Simulation summary

We ran r2SCAN meta-GGA on an O atom (bonded to 2 Ga and 1 Zn; 2.93 Å from the defect) at an O vacancy holding one H (charge +1; as H on metal; the missing O was bonded to 2 In and 1 Ga; nearest metals Ga at 1.8 Å, In at 2.3 Å, In at 2.7 Å, Zn at 3.2 Å and In at 3.5 Å) in amorphous InGaZnO4 of low density (4.75 g/cm³) (remark: such values missed their lab check; a learned potential made the glass; the sign means little, as η is near 1) and found that its ¹⁷O QCC (C_Q) is 5.49 MHz and its electric-field-gradient (EFG) asymmetry η is 0.95.
When an O atom (bonded to 2 In and 1 Ga; 3.38 Å from the defect) at interstitial H (charge +1; as a hydroxyl; nearest metals In at 2.6 Å, In at 2.8 Å, In at 2.8 Å, In at 3.0 Å and Ga at 3.1 Å) in In-Ga-Zn oxide (amorphous, 2:1:1 metal atomic ratio) is calculated with r2SCAN meta-GGA (remark: such values missed their lab check; a learned potential made the glass), the ¹⁷O QCC (C_Q) is 5.74 MHz and the electric-field-gradient (EFG) asymmetry η is 0.50.
When an O atom (bonded to 1 In and 3 Zn; 2.59 Å from the defect) at interstitial H (charge +1; as a hydroxyl; nearest metals Zn at 2.5 Å, Zn at 2.6 Å, In at 2.6 Å, In at 2.6 Å and Zn at 2.8 Å) in amorphous indium-zinc oxide (1:2 In:Zn) is calculated with LAK on r2SCAN geometries (remark: such values missed their lab check; a learned potential made the glass), the ¹⁷O QCC (C_Q) is 2.10 MHz.
We ran r2SCAN meta-GGA on an O atom (bonded to 2 Ga and 2 Zn; 3.97 Å from the defect) at an O vacancy holding one H (charge +1; as H on metal; the missing O was bonded to 1 In, 1 Ga and 2 Zn; nearest metals Ga at 1.7 Å, Zn at 2.1 Å, Zn at 2.3 Å, In at 2.8 Å and Ga at 3.5 Å) in In-Ga-Zn oxide (amorphous, 1:3:2 metal atomic ratio) (remark: such values missed their lab check; a learned potential made the glass) and found that its ¹⁷O QCC (C_Q) is 1.33 MHz and its electric-field-gradient (EFG) asymmetry η is 0.70.